compound & symmetry & system & functional & static permittivity, as AMSET was given it & polar phonon's effective energy [meV] \\
\hline
stannite Cu$_2$CdSiTe$_4$ & I$\bar{4}$2m & temperature: 600, bands: hse06, carriers: holes, doping: 19 & phonons at Γ and the response to a field (r2SCAN) & 12.7 & 19 \\
Sr-La-Bi compound Sr$_3$LaBi$_3$ & P2$_1$3 & temperature: 600, bands: hse06, carriers: electrons, doping: 19 & phonons at Γ and the response to a field (r2SCAN+rVV10) & 23.6 & 15 \\
TiO2(B) & C2/m & temperature: 300, bands: hse06, carriers: holes, doping: 19 & phonons at Γ and the response to a field (r2SCAN) & 30.0 & 88 \\
In$_4$Se$_2$S & Pnnm & temperature: 300, bands: hse06, carriers: electrons, doping: 19 & phonons at Γ and the response to a field (r2SCAN+rVV10) & 25.5 & 18 \\
strontium mercury arsenide Sr$_2$HgAs$_2$ & Cmc2$_1$ & - & phonons at Γ and the response to a field (r2SCAN+rVV10) & 19.4 & 20 \\
magnesium mercury cadmium selenide Mg$_2$HgCdSe$_4$ & I$\bar{4}$2m & - & phonons at Γ and the response to a field (r2SCAN+rVV10) & 10.1 & 19 \\
Li5SrMgBi2Sb & R3m & - & phonons at Γ and the response to a field (r2SCAN+rVV10) & 19.8 & 25 \\
Rb$_2$In$_6$As$_4$Se & Fmm2 & temperature: 600, bands: hse06, carriers: holes, doping: 19 & phonons at Γ and the response to a field (r2SCAN+rVV10) & 18.3 & 14 \\
CuAu$_3$Ga$_2$Al$_2$Te$_8$ & P$\bar{4}$ & temperature: 600, bands: hse06, carriers: holes, doping: 19 & phonons at Γ and the response to a field (r2SCAN+rVV10) & 14.8 & 14 \\
CdZnSb2 & Pca21 & temperature: 600, bands: hse06, carriers: electrons, doping: 19 & phonons at Γ and the response to a field (r2SCAN+rVV10) & 27.9 & 12 \\
NbTeI$_3$ & P2/c & temperature: 600, bands: hse06, carriers: electrons, doping: 19 & phonons at Γ and the response to a field (r2SCAN+rVV10) & 10.1 & 13 \\
KSnSb & R3m & temperature: 600, bands: hse06, carriers: electrons, doping: 19 & phonons at Γ and the response to a field (r2SCAN) & 11.8 & 16 \\
Se$_2$S & P2/c & temperature: 900, bands: hse06, carriers: electrons, doping: 19 & phonons at Γ and the response to a field (r2SCAN) & 6.5 & 12 \\
MgTe (magnesium telluride) & R$\bar{3}$m & temperature: 900, bands: hse06, carriers: electrons, doping: 19 & phonons at Γ and the response to a field (r2SCAN+rVV10) & 18.2 & 32 \\
β-iron disilicide & - & - & phonons at Γ and the response to a field (r2SCAN) & 39.2 & 57 \\
Sb$_2$TeSe$_2$ & Pnma & temperature: 600, carriers: electrons, doping: 19 & phonons at Γ and the response to a field (r2SCAN+rVV10) & 79.0 & 16 \\
magnesium niobium cobalt antimonide MgNb$_2$Co$_3$Sb$_3$ & Imm2 & temperature: 600, bands: hse06, carriers: holes, doping: 19 & phonons at Γ and the response to a field (r2SCAN) & 29.4 & 37 \\
lutetium gold silicide LuAuSi & F$\bar{4}$3m & temperature: 300, bands: hse06, carriers: holes, doping: 19 & phonons at Γ and the response to a field (r2SCAN) & 19.0 & 19 \\
hexagonal perovskite barium nickelate & - & temperature: 600, bands: hse06, carriers: electrons, doping: 19 & phonons at Γ and the response to a field (r2SCAN+U+rVV10) & 27.7 & 31 \\
KBaBiUO7 & Imma & temperature: 900, bands: hse06, carriers: electrons, doping: 19 & phonons at Γ and the response to a field (r2SCAN) & 16.3 & 44 \\
lutetium molybdenum oxide Lu$_2$Mo$_4$O$_{15}$ & P2$_1$/c & - & phonons at Γ and the response to a field (r2SCAN) & 8.8 & 48 \\
magnesium mercury arsenide Mg$_3$HgAs$_{16}$ & C2 & temperature: 300, bands: hse06, carriers: holes, doping: 19 & phonons at Γ and the response to a field (r2SCAN) & 19.8 & 9 \\
La3Au3BiSb3 & C2 & - & phonons at Γ and the response to a field (r2SCAN) & 30.3 & 13 \\
Pb$_2$SeS & R$\bar{3}$m & temperature: 900, bands: hse06, carriers: electrons, doping: 19 & phonons at Γ and the response to a field (r2SCAN+rVV10) & 206.3 & 23 \\
zirconium ruthenium telluride ZrRuTe & F$\bar{4}$3m & temperature: 900, bands: hse06, carriers: holes, doping: 19 & phonons at Γ and the response to a field (r2SCAN) & 26.0 & 33 \\
Ag3AuSb4Te4 & Pc & temperature: 600, bands: hse06, carriers: holes, doping: 19 & phonons at Γ and the response to a field (r2SCAN+rVV10) & 33.6 & 12 \\
HgZnSe2 & Pna21 & temperature: 600, bands: hse06, carriers: electrons, doping: 19 & phonons at Γ and the response to a field (r2SCAN) & 15.1 & 17 \\
SnGeSeS & Pmc21 & temperature: 900, bands: hse06, carriers: electrons, doping: 19 & phonons at Γ and the response to a field (r2SCAN+rVV10) & 28.7 & 22 \\
copper cadmium phosphide Cu$_2$CdP$_8$ & P2$_1$/c & temperature: 300, bands: hse06, carriers: holes, doping: 19 & phonons at Γ and the response to a field (r2SCAN+rVV10) & 18.1 & 9 \\
CdAsP & P4$_1$2$_1$2 & temperature: 600, bands: hse06, carriers: electrons, doping: 19 & phonons at Γ and the response to a field (r2SCAN) & 11.3 & 21 \\
barium gallium nitride Ba$_3$GaN$_3$ & P6$_3$/m & temperature: 900, bands: hse06, carriers: electrons, doping: 19 & phonons at Γ and the response to a field (r2SCAN) & 19.1 & 40 \\
LiZr$_3$Co$_3$SnBi$_2$ & P3m1 & temperature: 900, bands: hse06, carriers: holes, doping: 19 & phonons at Γ and the response to a field (r2SCAN+rVV10) & 30.0 & 33 \\